Computed values

Crystal  Symmetry  System  Theory  Remark  Result  expt.
NaBaTiBiO6  F-43m  -  evGW0@r2SCAN  -  computed energy band gap 2.78 eV  -
trigonal MoW2S4Se2  P-3m1  -  rev-vdW-DF2  -  D(E) averaged from about 0.2 eV below to about 0.2 eV above E_F 0.411 states/eV per atom  -
cubic Hg4P6N12S  I-43m  -  r2SCAN  -  cell volume per atom 13.5 Å^3/atom  -
orthorhombic Ag2InSbSe4  F222  -  r2SCAN  -  cell length a 7.998 Å; lattice constant b 7.999 Å; lattice constant c 11.55 Å; ρ 6.905 g/cm3; mean nearest-neighbor separation 2.815 Å  -
rhombohedral BaCoZnAl  R3m  biaxial ε_∥ = +1.5%, (11-20) plane  LDA  -  D(E) averaged from about 0.2 eV below to about 0.2 eV above E_F 0.782 states/eV per atom; Fermi-surface average of v_F 3.206 10⁵ m/s  -
CAsF5N2OSe2  P21/c  -  rVV10  -  bulk modulus K 18 GPa  -
orthorhombic Co4Ni  Immm  biaxial ε_∥ = +0.8%, (100) plane  PBEsol  -  D(E) averaged from about 0.2 eV below to about 0.2 eV above E_F 1.114 states/eV per atom; spin polarisation near the Fermi level -73.20 %; maximum local spin moment 1.635 Bohr magnetons; strain energy 1.843 meV/atom; mean biaxial stress (tension positive) 3.630 GPa  -
Zn3Ga2Se6  R3  -2% biaxial strain in the (10-10) plane  PBEsol  -  directionally averaged hole effective mass (harmonic mean) 0.704 m_0; strain energy 5.786 meV/atom; mean biaxial stress (tension positive) -1.883 GPa  -
cubic Rh3Ga  Fm-3m  -  LAK  -  E_form -0.28 eV atom⁻¹  -
Mg2ZrGeO6  R3  -  LDA  -  computed minimum direct energy gap 4.238 eV  -
monoclinic HfZr2S2Te4  Cm  biaxial ε_∥ = +1.2%, (001) plane  HSE06+D3(BJ)  -  computed minimum direct energy gap 0.579 eV  -
trigonal PdAg2Cu3Sn6  P3m1  -1% uniaxial deformation along [0001]  r2SCAN  -  computed energy band gap 0.00 eV  -
tetragonal CaTiO3 perovskite  -  +0.75% uniaxial deformation along [110]  SOGGA11  doubtful  directionally averaged hole effective mass (harmonic mean) 1.950 m_0  -
Sn7Pb2Si5  R3m  -  BEEF-vdW  doubtful: it includes the strain energy of another functional's geometry  E_form 0.27 eV atom⁻¹  -
HfAu8  I4/mmm  -  r2SCAN  -  cell volume per atom 17.9 Å^3/atom  -
In2O3  Cmc21  -1.5% biaxial strain in the (001) plane  GW (G0W0@HSE06)  -  computed energy band gap 3.50 eV  unstrained In2O3 (cubic bixbyite, Ia-3): band gap = 2.9 eV (indirect)
Ca6Ga2O  Fm-3m  -  SevenNet-l3i5 (machine-learned potential)  without LO-TO splitting  top zone-centre optical mode 273 cm-1  -
Ga4Al3Sb4As3  R3m  -  PET-OMAD-S (machine-learned potential)  -  lowest q = 0 optical phonon frequency ν_opt (minus sign if imaginary) 27.55 cm-1  -
cubic Sc3Al  Pm-3m  -  HSE06  -  cell volume per atom 22.0 Å^3/atom  -
Mg2Ti4CN  P-3m1  -  PBEsol  -  E_form -0.78 eV atom⁻¹  -
Mg3Zn3Se4Te2  P3m1  on the lattice of Mg3Cd3Se4Te2  AM05  -  directionally averaged hole effective mass (harmonic mean) 0.467 m_0  -
monoclinic PbMgAsO4F  C2/c  -  HSE06  -  cell volume per atom 13.4 Å^3/atom  -
rhombohedral ordered MoSn0.5Ge0.5  R3m  -  r2SCAN  -  ρ 9.296 g/cm3; mean nearest-neighbor separation 2.677 Å; cell length a 3.096 Å; lattice constant c 24.74 Å; Ge-site bond length averaged over the 6 nearest neighbours 2.625 Å  -
cubic Sn3P4  P-43m  -  HSE06  -  absorption edge at α = 10 μm⁻¹ 2.266 eV; optical reflectance for 589 nm light 35.01 %; RI at 589 nm 3.869; absorption index k at 589 nm 0.324; RI at 193 nm 1.575; absorption index k at 193 nm 2.708  -
tetragonal Pt6CuSb  I4/mmm  -  HSE06  -  computed energy band gap 0.00 eV  -
trigonal CV2  P-3m1  -  r2SCAN+SOC  -  D(E) averaged from about 0.2 eV below to about 0.2 eV above E_F 0.417 states/eV per atom  -
triclinic C6H16Al2Cl4N2  P-1  under uniaxial strain of +1% in the [010] direction, other dimensions fixed  HSE06+D3  -  computed energy band gap 7.00 eV  -
FeAg3  Pm-3m  -  r2SCAN+rVV10  not the ground state  D(E) averaged from about 0.2 eV below to about 0.2 eV above E_F 1.219 states/eV per atom; Fermi-surface average of v_F 2.812 10⁵ m/s; spin polarisation near the Fermi level -75.05 %; maximum local spin moment 3.192 Bohr magnetons  -
trigonal In3AlNAs3  P3m1  biaxial ε_∥ = +1.2%, (0001) plane  r2SCAN  -  strain energy 2.940 meV/atom; mean biaxial stress (tension positive) 1.624 GPa  -
orthorhombic Mn2CoPd3  Cmmm  -  PBEsol  -  cell volume per atom 13.6 Å^3/atom  -
monoclinic ordered InI0.5Br0.5  C2/m  -  r2SCAN-L  doubtful: it includes the strain energy of another functional's geometry  E_form -0.67 eV atom⁻¹  -
hexagonal Ni7Pt2  P-62m  -  r2SCAN  doubtful: the result may have an error that comes from the set-up or the analysis  lowest q = 0 optical phonon frequency ν_opt (minus sign if imaginary) -387.2 cm-1  -